{"compound": "rhombohedral NiTi3S6", "space_group": "R-3", "method": "PBE", "B_0 [GPa]": 72}
{"compound": "CrF3", "space_group": "Imma", "method": "r2SCAN+U", "magnetic moment per atom [μB/atom]": 0.0}
{"compound": "AuBrF", "space_group": "C2/m", "method": "rev-vdW-DF2", "mass density [g/cm^3]": 7.33, "E_compound − E_competing phases [meV per atom]": 15}
{"compound": "monoclinic Cm2Mo3Si4", "space_group": "P2_1/c", "method": "PBE", "mass density [g/cm^3]": 9.64, "E_coh per atom [eV per atom]": 5.40, "DOS at the Fermi level [per eV per atom]": 0.55}
{"compound": "orthorhombic KGd2CuS4", "space_group": "Cmcm", "method": "r2SCAN+rVV10", "B_0 [GPa]": 58}
{"compound": "orthorhombic BiNi3O6", "space_group": "Cmcm", "method": "r2SCAN+rVV10", "remark": "the magnetic order is undecided", "magnetic moment per atom [μB/atom]": 0.3}
{"compound": "trigonal LuTiSbO6", "space_group": "P312", "method": "r²SCAN", "calculated energy band gap [eV]": 3.3}
{"compound": "orthorhombic YScS3", "space_group": "Pnma", "method": "r2SCAN, on the structure from HSEsol", "high-frequency dielectric constant calculated with r2SCAN": 7.36}